DFT results

When InTiSn2Cl8 (indium titanium tin chloride) (P-1) is calculated with r2SCAN+U+rVV10, the electron effective mass is 2.70 m_e.

When LiI (lithium iodide) (P63mc) is calculated with r2SCAN+rVV10, the electron effective mass is 0.36 m_e.

We ran r2SCAN+rVV10 on TbYGeBr2 (P3m1) and found that its electron effective mass is 0.31 m_e.

We ran r2SCAN+rVV10 on Ag2ZnP2S6 (C2/c) and found that its electron effective mass is 0.33 m_e.

We ran r2SCAN+U+rVV10 on Co2InBr8 (cobalt indium bromide) (C2/m) and found that its electron effective mass is 1.90 m_e.

When Ba4CeV3O12 (Im-3m) is calculated with r2SCAN+U, the electron effective mass is 2.90 m_e.

We ran r2SCAN+rVV10 on C3H11N6O3PS2 (P-1) and found that its electron effective mass is 19.00 m_e.

We ran DFT-r2SCAN on BiVO4 (bismuth vanadium oxide) (C2/c) and found that its electron effective mass is 2.50 m_e.

We ran DFT-r2SCAN on Sr2B2O5 (P21/c) and found that its electron effective mass is 0.51 m_e.

We ran DFT-r2SCAN on AgBi2O4 (silver bismuth oxide) (P4/ncc) and found that its electron effective mass is 3.70 m_e.

We ran r2SCAN+rVV10 on NH4F·NH3 (Pca21) and found that its electron effective mass is 0.56 m_e.

When Rb5NaAs2 (rubidium sodium arsenide) (P63/mmc) is calculated with r2SCAN+rVV10, the electron effective mass is 0.16 m_e.

When C10H8N2S2 (P21/c) is calculated with r2SCAN+rVV10, the electron effective mass is 2.00 m_e.

We ran DFT-r2SCAN on RbHgAlF6 (rubidium mercury aluminum fluoride) (P312) and found that its electron effective mass is 0.89 m_e.

We ran r2SCAN+U on Li2Co3O6 (lithium cobalt oxide) (Cc) and found that its electron effective mass is 47.00 m_e.

We ran r2SCAN+rVV10 on K2CdBr3Cl (Immm) and found that its electron effective mass is 0.48 m_e.